{"formula": "gas-phase reaction AlCl(OH)2 → Al(OH)2 + Cl", "xc": "a collision-limit estimate on ωB97M(2)//PBE0-D3(BJ)", "remark": "not checked against measurements", "log10 of an upper bound on the high-pressure rate constant in s⁻¹ (200 °C)": -37.9, "log10 of an upper bound on the high-pressure rate constant in s⁻¹ (300 °C)": -28.4, "log10 of an upper bound on the high-pressure rate constant in s⁻¹ (400 °C)": -21.7}
{"formula": "gas-phase reaction WCl5(NCMe) → WCl5 + MeCN", "case": "NCMe: acetonitrile", "xc": "a collision-limit estimate on PBE0-D3(BJ)", "remark": "not checked against measurements; spin-orbit coupling is treated only roughly", "log10 of an upper bound on the high-pressure rate constant in s⁻¹ (200 °C)": 8.3, "log10 of an upper bound on the high-pressure rate constant in s⁻¹ (300 °C)": 9.8, "log10 of an upper bound on the high-pressure rate constant in s⁻¹ (400 °C)": 10.8}
{"formula": "the gas-phase reaction PdCp(allyl) → Pd(allyl) + Cp", "xc": "a collision-limit estimate on ωB97M-V//PBE0-D3(BJ)", "remark": "not checked against measurements; unsure, as CCSD(T) disagrees", "log10 of an upper bound on the high-pressure rate constant in s⁻¹ (200 °C)": -12.7, "log10 of an upper bound on the high-pressure rate constant in s⁻¹ (300 °C)": -6.9, "log10 of an upper bound on the high-pressure rate constant in s⁻¹ (400 °C)": -2.8}
{"formula": "gas-phase reaction Fe(CO)4(NMe3) → Fe(CO)4 + NMe3", "xc": "a collision-limit estimate on PBE0-D3(BJ)", "remark": "not checked against measurements; a ground state's spin is unsure", "log10 of an upper bound on the high-pressure rate constant in s⁻¹ (200 °C)": 9.8, "log10 of an upper bound on the high-pressure rate constant in s⁻¹ (300 °C)": 11.7, "log10 of an upper bound on the high-pressure rate constant in s⁻¹ (400 °C)": 13.0}
{"formula": "gas-phase reaction Ge(NH2)2 → Ge(NH2) + NH2", "xc": "a collision-limit estimate on ωB97M(2)//PBE0-D3(BJ)", "remark": "not checked against measurements", "log10 of an upper bound on the high-pressure rate constant in s⁻¹ (200 °C)": -21.8, "log10 of an upper bound on the high-pressure rate constant in s⁻¹ (300 °C)": -15.0, "log10 of an upper bound on the high-pressure rate constant in s⁻¹ (400 °C)": -10.2}
{"formula": "gas-phase reaction TiF(OMe)3 → Ti(OMe)3 + F", "xc": "a collision-limit estimate on ωB97M-V//PBE0-D3(BJ)", "remark": "not checked against measurements", "log10 of an upper bound on the high-pressure rate constant in s⁻¹ (200 °C)": -41.8, "log10 of an upper bound on the high-pressure rate constant in s⁻¹ (300 °C)": -31.2, "log10 of an upper bound on the high-pressure rate constant in s⁻¹ (400 °C)": -23.7}
{"formula": "gas-phase reaction GaMe2(NEtMe) → GaMe(NEtMe) + Me", "xc": "a collision-limit estimate on ωB97M(2)//PBE0-D3(BJ)", "remark": "not checked against measurements", "log10 of an upper bound on the high-pressure rate constant in s⁻¹ (200 °C)": -18.1, "log10 of an upper bound on the high-pressure rate constant in s⁻¹ (300 °C)": -11.8, "log10 of an upper bound on the high-pressure rate constant in s⁻¹ (400 °C)": -7.3}
{"formula": "gas-phase reaction [AlCl2(OAc)]2 → 2 AlCl2(OAc)", "xc": "a collision-limit estimate on PBE0-D3(BJ)", "remark": "not checked against measurements", "log10 of an upper bound on the high-pressure rate constant in s⁻¹ (200 °C)": 3.4, "log10 of an upper bound on the high-pressure rate constant in s⁻¹ (300 °C)": 6.3, "log10 of an upper bound on the high-pressure rate constant in s⁻¹ (400 °C)": 8.3}
{"formula": "gas-phase reaction TiF2Cl2 → TiF2Cl + Cl", "xc": "a collision-limit estimate on CCSD(T)//PBE0-D3(BJ)", "remark": "not checked against measurements", "log10 of an upper bound on the high-pressure rate constant in s⁻¹ (200 °C)": -24.6, "log10 of an upper bound on the high-pressure rate constant in s⁻¹ (300 °C)": -17.3, "log10 of an upper bound on the high-pressure rate constant in s⁻¹ (400 °C)": -12.2}
{"formula": "gas-phase reaction WO2(NEtMe)2 → WO2(NEtMe) + NEtMe", "xc": "a collision-limit estimate on r2SCAN-D4//PBE0-D3(BJ)", "remark": "not checked against measurements", "log10 of an upper bound on the high-pressure rate constant in s⁻¹ (200 °C)": -18.1, "log10 of an upper bound on the high-pressure rate constant in s⁻¹ (300 °C)": -11.4, "log10 of an upper bound on the high-pressure rate constant in s⁻¹ (400 °C)": -6.7}
{"formula": "the gas-phase reaction NbF4(NEt2) → NbF4 + NEt2", "xc": "a collision-limit estimate on ωB97M-V//PBE0-D3(BJ)", "remark": "not checked against measurements", "log10 of an upper bound on the high-pressure rate constant in s⁻¹ (200 °C)": -12.3, "log10 of an upper bound on the high-pressure rate constant in s⁻¹ (300 °C)": -6.7, "log10 of an upper bound on the high-pressure rate constant in s⁻¹ (400 °C)": -2.7}
{"formula": "gas-phase reaction YCp2Ph → YCp2 + Ph", "xc": "a collision-limit estimate on ωB97M(2)//PBE0-D3(BJ)", "remark": "not checked against measurements", "log10 of an upper bound on the high-pressure rate constant in s⁻¹ (200 °C)": -19.1, "log10 of an upper bound on the high-pressure rate constant in s⁻¹ (300 °C)": -12.4, "log10 of an upper bound on the high-pressure rate constant in s⁻¹ (400 °C)": -7.7}
{"formula": "gas-phase reaction AlMe2(OMe) → AlMe(OMe) + Me", "xc": "a collision-limit estimate on PBE0-D3(BJ)", "remark": "not checked against measurements", "log10 of an upper bound on the high-pressure rate constant in s⁻¹ (200 °C)": -18.7, "log10 of an upper bound on the high-pressure rate constant in s⁻¹ (300 °C)": -12.3, "log10 of an upper bound on the high-pressure rate constant in s⁻¹ (400 °C)": -7.9}
{"formula": "the gas-phase reaction As(SiMe3)Cl2 → AsCl2 + SiMe3", "xc": "a collision-limit estimate on ωB97M-V//PBE0-D3(BJ)", "remark": "not checked against measurements", "log10 of an upper bound on the high-pressure rate constant in s⁻¹ (200 °C)": -10.5, "log10 of an upper bound on the high-pressure rate constant in s⁻¹ (300 °C)": -5.4, "log10 of an upper bound on the high-pressure rate constant in s⁻¹ (400 °C)": -1.7}
{"formula": "gas-phase reaction Ga(tBu)Cl2 → GaCl2 + tBu", "xc": "a collision-limit estimate on ωB97M-V//PBE0-D3(BJ)", "remark": "not checked against measurements", "log10 of an upper bound on the high-pressure rate constant in s⁻¹ (200 °C)": -10.2, "log10 of an upper bound on the high-pressure rate constant in s⁻¹ (300 °C)": -5.0, "log10 of an upper bound on the high-pressure rate constant in s⁻¹ (400 °C)": -1.4}
{"formula": "gas-phase reaction Ir(nacnac)3 → Ir(nacnac)2 + nacnac", "case": "nacnac: N,N'-dimethyl-2,4-pentanediiminato", "xc": "a collision-limit estimate on PBE0-D3(BJ)", "remark": "not checked against measurements", "log10 of an upper bound on the high-pressure rate constant in s⁻¹ (200 °C)": -14.6, "log10 of an upper bound on the high-pressure rate constant in s⁻¹ (300 °C)": -8.0, "log10 of an upper bound on the high-pressure rate constant in s⁻¹ (400 °C)": -3.4}